Computed values

Within PBE, Mg2SiGeO6 (Cm) is found to have an energy relative to the composition-weighted average of MgSiO3 and MgGeO3 in their C2/m forms of 12.27 meV atom⁻¹.